DFT results

Calculations on Ta6Ru7(10-11) surface (R-3m) (8.7 Å film) with HSE06 (remark: doubtful: it includes the strain energy of another functional's geometry) yield a surface energy per unit area of 2.59 J m-2.
With PBEsol, we obtain for GaAsO4(110) surface (C2221) (10.0 Å film) an E_vac − E_VBM of 8.09 eV.
With r2SCAN+D3(BJ), we obtain for the point defect Vac_{Se}× (site 4 of 5) in SnPt4Se10 (P-3m1) (45-atom cell) an average DOS within approximately ±0.4 eV of the Fermi level of 0.206 states/eV per atom.
Calculations on CoIn2(010) surface (Fddd) (7.0 Å film) with PBEsol yield a mean nearest-neighbour distance of 2.545 Å, a film thickness (nucleus to nucleus) of 6.166 Å and a shortest interatomic distance of 2.444 Å.